DFT (PBE) predicts that MnAlB (Cmcm) has a net spin moment of 0.0 μB/atom.

r2SCAN meta-GGA gives SbSi₂TeZr₂ (P4mm) a net spin moment of 0.0 μB/atom.

r2SCAN+D4 predicts that GeO₄W (C2/c) has a net spin moment of 0.0 μB/atom.

r2SCAN meta-GGA predicts that KO₆Sb₂Sr (P4/mmm) has a net spin moment of 0.0 μB/atom.